Simulation summary

| Compound | Space group | Case | Theory | Remark | Result |
|---|---|---|---|---|---|
| NiB2O4 | C2/c | spins up-down-up-down | PBEsol | - | avg. NN distance r_NN 1.546 Å |
| MgZr8 | P6/mmm | - | PBEsol | - | formation enthalpy 0.01 eV per atom |
| C2N4Si | Pn-3m | ε_biax = +1% in the (001) plane | DSH | doubtful: the step to a band edge, which was taken from another method's bands, may not hold here | calculated E_g 7.42 eV |
| NTe | Cmcm | unrelaxed symmetry: Cmcm | MACE-MPA-0 (machine-learned potential) | doubtful: it includes the strain energy of another functional's geometry | formation enthalpy 0.86 eV per atom |
| Ag3In4Ni5 | P3m1 | [11-20] axis strained uniaxially by +1.5% | r2SCAN | doubtful | ΔE vs. the undeformed cell 0.160 meV atom⁻¹ |
| BaScAuSe3 | P21/m | - | PET-OMAD-S (machine-learned potential) | - | V/N 24.9 Å³ per atom |
| Mn2CrGaO6 | R3 | - | PET-OMat-S (machine-learned potential) | - | Hill shear modulus 77.53 GPa; Hill Young's modulus E_H 201.7 GPa; elastic modulus C11 292.5 GPa; elastic modulus C12 129.6 GPa; elastic modulus C13 105.7 GPa; elastic modulus C33 258.5 GPa |
| Cu3La2Sn4Zn | P-4m2 | +1.5% biaxial (001) strain at constant perpendicular cell length | mBEEF | - | density of states within about 0.2 eV of the Fermi energy 0.290 states/eV per atom |
| MnNi6Ga | P-6m2 | - | PET-OMat-S (machine-learned potential) | - | bulk modulus B 164 GPa |
| Cl6KNaSr2 | R3 | - | mBJ | doubtful | harmonic mean of the directional hole effective masses 8.176 m_0 |
| Ca3Sn2O7 | I4/mmm | - | GW (G₀W₀@r²SCAN) | - | calculated E_g 4.55 eV |
| hafnium titanate | P-42_1m | - | HSE06 | - | calculated E_g (direct) 4.082 eV |
| Al2PSb | Fdd2 | ordered I-4 structure | r2SCAN | - | V/N 24.6 Å³ per atom |
| Pb4Se2Sn3Te5 | R3m | ε_biax = -0.75% in the (0001) plane | PBEsol | doubtful: the gap is so narrow that the bands may be crossed or inverted | calculated E_g (direct) 0.141 eV |
| α-BeI2 | Ibam | - | rev-vdW-DF2 | - | electron effective mass 0.92 m_0 |
| BaCdHN | P6_3mc | - | DD-r²SCANH | - | photon energy at which the absorption coefficient reaches 10 μm⁻¹ 3.435 eV; reflectance R at λ = 589 nm 20.49 %; refractive index at a wavelength of 589 nm 2.654; optical constant k at λ = 589 nm 0.000; refractive index at a wavelength of 193 nm 1.768; optical constant k at λ = 193 nm 1.285 |